Simulation summary

Q: What does r2SCAN+rVV10//rev-vdW-DF2 give for AlH2(CH3)(ads) → AlH(CH3)(ads) + H(ads) on Al-terminated θ-phase CuAl2(001) (remark: the same calculation in rev-vdW-DF2 missed its lab check)?
A: The reaction barrier measured from the adsorbed reactant is 0.51 eV and the saddle-point energy with respect to the gaseous reactant is -1.63 eV.

Task: estimate the PBE0-D3(BJ)/SMD//B3LYP-D4 result for Ti–N bond breaking by H2PO4⁻(aq) in the Ti(OH)3-NHTi(OH)3 cluster model of an oxidized Ti nitride surface (3 further explicit waters, etchant at 1 mol/L, a path on which the metal first binds the new group) (remark: this method missed its lab check; includes the metal's uptake of water; the metal may hold too few waters; forms with a further bridge, which can be much lower, were left out).
Answer: free energy of the pre-reaction complex with respect to the isolated reactants at 25 °C -17.5 kJ/mol, G_rel of the 1st TS (forming Ti–O bond, 25 °C, zero at separated reactants) -14.9 kJ/mol, Gibbs energy with respect to the infinitely separated reactants of the intermediate with the bond intact and a new group other than water coordinated to the metal at 25 °C -55.5 kJ/mol, G(TS2) − G(separated reactants) for the Ti–N bond-breaking step at 25 °C -31.7 kJ/mol and Gibbs free energy of the product complex relative to the separated reactants at 25 °C -92.7 kJ/mol

Q: What does GGA-PBEsol give for interstitial B (B_i) diffusion in anatase TiO2 (path: the lowest for long-range travel, charge +3) (remark: not checked against measurements)?
A: The diffusion barrier is 1.01 eV, the migration volume (positive if pressure raises the barrier) is 2.0 Å^3, the slope of migration energy vs. tensile biaxial strain in the (001) plane is -66 meV/%, the minimum strain derivative of the migration barrier over orientations, uniaxial stress along [100] (tensile strain positive) is -33 meV/% and the highest change in migration barrier per unit tensile strain over all orientations, uniaxial stress along [100] is -22 meV/%.

Q: What does r²SCAN give for hcp Ru(11-20) roughened by 0.75 monolayer of its own atoms on random lattice sites (mean of 2 samples, 80 Å² surface cell) (remark: not checked against measurements)?
A: The k∥-conserving fraction of electron reflection is 0.52 and the interband reflection probability of electrons is 0.55.